Relaxed structures from a DFT study of a free-standing 1.1 nm thick (100) film of CuAl2 (I4/mcm); 11 atomic layers, both faces Al-terminated and cut 1.09 Å above the next Al layer, with 3.5 N atoms/nm² adsorbed in an ordered layer on the top face

They can include metastable forms, forms that only their symmetry keeps from distorting, and reference structures, such as a clean host or a free molecule. Many lattices were held, and may come from another functional.

A film (16 Al, 6 Cu and 1 N atoms), relaxed in PBEsol:
23
Lattice="4.7938 0 0 0 5.995 0 0 0 25.1" pbc="T T F"
Al 4.772 0.879 7.672
Al 2.38 5.064 7.683
Al 2.379 2.051 8.522
Al 4.777 3.947 8.537
Cu 1.174 0.005 9.733
Cu 3.57 0.007 9.744
Al 4.762 2.086 10.549
Al 2.364 3.921 10.544
Al 2.364 0.994 11.706
Al 4.768 5.027 11.714
Cu 1.167 3.001 12.625
Cu 3.556 3.026 12.628
Al 4.76 1.017 13.551
Al 2.343 5.028 13.574
Al 2.349 2.171 14.731
Al 4.735 3.949 14.663
Cu 1.133 0.011 15.524
Cu 3.534 0.093 15.517
Al 4.603 2.108 16.692
Al 2.21 3.727 16.959
Al 4.498 4.922 17.437
Al 2.207 0.946 17.557
N 1.455 5.242 17.788

A film (16 Al, 6 Cu and 1 N atoms), relaxed in PBEsol:
23
Lattice="4.7938 0 0 0 5.995 0 0 0 25.1" pbc="T T F"
Al 2.384 5.117 7.648
Al 4.785 0.937 7.668
Al 2.387 2.037 8.524
Al 4.781 3.934 8.501
Cu 1.182 5.977 9.716
Cu 3.581 5.971 9.72
Al 4.772 2.058 10.526
Al 2.373 3.895 10.533
Al 2.369 0.945 11.696
Al 4.771 4.979 11.685
Cu 1.157 2.965 12.608
Cu 3.561 2.953 12.61
Al 2.345 4.953 13.532
Al 4.756 0.941 13.556
Al 2.367 2.018 14.644
Al 4.751 3.793 14.719
Cu 3.555 5.874 15.502
Cu 1.161 5.952 15.503
Al 2.477 3.862 16.674
Al 0.069 2.243 16.951
Al 2.578 1.048 17.414
Al 0.082 5.025 17.542
N 0.829 0.73 17.777

A film (16 Al, 6 Cu and 1 N atoms), relaxed in PBEsol:
23
Lattice="4.7938 0 0 0 5.995 0 0 0 25.1" pbc="T T F"
Al 4.789 0.962 7.632
Al 2.374 5.136 7.623
Al 2.389 2.071 8.491
Al 4.775 3.969 8.472
Cu 1.178 0.023 9.688
Cu 3.577 0.016 9.681
Al 4.765 2.1 10.494
Al 2.365 3.938 10.5
Al 2.363 1.005 11.653
Al 4.762 5.03 11.654
Cu 1.142 3.018 12.576
Cu 3.549 3.009 12.578
Al 4.725 0.996 13.511
Al 2.344 5.006 13.481
Al 2.342 2.08 14.606
Al 4.73 3.826 14.715
Cu 1.137 0.008 15.428
Cu 3.526 5.938 15.474
Al 2.436 3.951 16.631
Al 0.031 2.411 17.071
Al 2.517 1.153 17.344
Al 0.062 5.192 17.517
N 0.794 0.879 17.847

A film (16 Al, 6 Cu and 1 N atoms), relaxed in PBEsol:
23
Lattice="4.7938 0 0 0 5.995 0 0 0 25.1" pbc="T T F"
Al 0.035 0.912 7.58
Al 2.364 5.109 7.58
Al 2.412 2.059 8.425
Al 4.781 3.963 8.425
Cu 3.596 0.013 9.618
Cu 1.199 0.013 9.681
Al 0.004 2.089 10.451
Al 2.395 3.932 10.451
Al 2.408 0.959 11.649
Al 4.784 5.062 11.649
Cu 1.199 3.011 12.518
Cu 3.596 3.011 12.523
Al 4.789 0.977 13.577
Al 2.404 5.045 13.577
Al 2.397 2.031 14.549
Al 0.002 3.991 14.549
Cu 3.596 0.013 15.62
Cu 1.199 0.013 15.722
Al 4.661 2.09 16.54
Al 2.532 3.931 16.54
Al 2.282 1.397 17.592
N 1.199 3.011 17.6
Al 0.117 4.624 17.592

A film (16 Al, 6 Cu and 1 N atoms), relaxed in r2SCAN:
23
Lattice="4.7938 0 0 0 5.995 0 0 0 25.1" pbc="T T F"
Al 0.021 0.936 7.672
Al 2.378 5.085 7.672
Al 2.405 2.051 8.464
Al 4.787 3.971 8.464
Cu 1.199 0.013 9.725
Cu 3.596 0.013 9.694
Al 0.002 2.09 10.471
Al 2.397 3.931 10.471
Al 2.399 0.963 11.692
Al 0 5.059 11.692
Cu 1.199 3.011 12.517
Cu 3.596 3.011 12.528
Al 4.79 0.977 13.6
Al 2.403 5.044 13.6
Al 2.392 1.999 14.51
Al 0.007 4.022 14.51
Cu 1.199 0.013 15.729
Cu 3.596 0.013 15.702
Al 4.698 2.108 16.424
Al 2.495 3.914 16.424
Al 2.317 1.484 17.444
Al 0.082 4.538 17.444
N 1.199 3.011 17.559

A film (16 Al, 6 Cu and 1 N atoms), relaxed in PBEsol:
23
Lattice="4.7938 0 0 0 5.995 0 0 0 25.1" pbc="T T F"
Al 0.037 1.065 7.644
Al 2.392 5.132 7.648
Al 2.421 2.113 8.493
Al 0.011 4.031 8.468
Cu 1.213 0.074 9.695
Cu 3.619 0.072 9.665
Al 0.019 2.153 10.488
Al 2.416 3.996 10.488
Al 2.415 1.056 11.65
Al 0.017 5.121 11.68
Cu 1.215 3.077 12.571
Cu 3.61 3.08 12.565
Al 2.362 5.114 13.541
Al 0.002 1.069 13.578
Al 4.785 4.012 14.634
Al 2.434 2.139 14.662
Cu 3.55 0.014 15.512
Cu 1.144 0.139 15.619
Al 2.271 3.918 16.642
Al 4.565 1.889 16.994
N 0.686 3.4 17.477
Al 4.691 5.062 17.692
Al 2.415 0.495 17.823

A film (16 Al, 6 Cu and 1 N atoms), relaxed in r2SCAN:
23
Lattice="4.7938 0 0 0 5.995 0 0 0 25.1" pbc="T T F"
Al 0.031 1.109 7.686
Al 2.404 5.077 7.694
Al 2.419 2.122 8.489
Al 0.016 4.032 8.479
Cu 1.218 0.081 9.699
Cu 3.623 0.079 9.674
Al 0.028 2.159 10.491
Al 2.417 4.007 10.492
Al 2.419 1.066 11.656
Al 0.029 5.135 11.69
Cu 3.619 3.09 12.548
Cu 1.221 3.086 12.571
Al 0.023 1.084 13.583
Al 2.365 5.117 13.558
Al 2.452 2.146 14.629
Al 4.779 4.066 14.593
Cu 3.554 0.052 15.507
Cu 1.148 0.151 15.628
Al 2.24 3.92 16.601
Al 4.527 1.845 17.05
N 0.654 3.372 17.391
Al 4.678 5.022 17.662
Al 2.427 0.403 17.857
